We ran MS0 on neutral antisite Y on the In sublattice (YIn) (site 2 of 2) in rhombohedral KYIn₂Br₆ (R3) (30-atom cell, from the pure elements) (remark: doubtful: it includes the strain energy of another functional's geometry) and found that its formation energy is -0.41 eV.
We ran DFT-HSE06 on the (010) surface of Cu2CdGeSTe3 (Cm) (8.4 Å film) and found that its ionization potential is 5.57 eV.
When orthorhombic Ti₆CoCu₅ (Cmm2) is calculated with r2SCAN+rVV10, the density of states within about 0.4 eV of the Fermi level is 0.720 states/eV per atom.
We ran DFT-HSE06 on a two-dimensional crystal of trigonal MnSeF (P3m1) (1 layer) and found that its computed band gap is 0.00 eV.
When RuBiO4 (P21/c) is calculated with BEEF-vdW (remark: doubtful: it includes the strain energy of another functional's geometry), the formation energy is -1.07 eV/atom.
When cubic Sr₂TiOsO₆ (Fm3̄m) is calculated with rMS-RPBEl, the density of states within about 0.4 eV of the Fermi level is 0.469 states/eV per atom.
When a neutral F vacancy (VF) in cubic Na₃PoF (Pm3̄m) (40-atom cell, from the pure elements) is calculated with DFT (LDA) (remark: doubtful), the formation energy is 6.23 eV.
We ran r2SCAN+SOC on a (100)-oriented tetragonal ScAlGe surface (P4/nmm) (15.4 Å film) and found that its density of states within about 0.2 eV of the Fermi level is 0.519 states/eV per atom.
When the (11-20) surface of LiNbO2 (R3m) (10.1 Å film) is calculated with DFT-r2SCAN, the ionization potential is 3.11 eV.
When a two-dimensional crystal of trigonal ordered In₀.₅Ga₀.₅Se (P3m1) (2 layers) is calculated with rev-vdW-DF2, the hole mass (harmonic mean over directions) is 2.334 m_e.
When neutral antisite Y on the Mo sublattice (YMo) in Chevrel-phase YMo₆S₈ (R3̄) (30-atom cell) is calculated with DFT-r2SCAN (remark: doubtful: the average over energy may be far from the value at the Fermi level itself, and can even change the other way), the density of states within about 0.4 eV of the Fermi level is 0.220 states/eV per atom.
When the (110) surface of TiCu2Ga (Fm-3m) (4.2 Å film) is calculated with DFT-HSE06, the computed band gap is 0.00 eV.